Computed values

* O vacancy with added S near the amorphous HfO2/amorphous SiO2 interface, distance from interface 1 into the amorphous HfO2: 0.3 Å: HSE06 (remark: one site in one model; a metastable level; includes a wider rearrangement of the stack; this method missed its lab check) thermodynamic transition level ε(+2/+1) relative to the valence band maximum of amorphous HfO2 2.39 eV